DFT results

Formula & Symmetry & Case & Method & Remark & Effective mass of electrons [m₀] \\
\hline
AlB$_{7}$N$_{8}$ & Cm, monoclinic & at p = 1 GPa & LDA & doubtful & 1.02 \\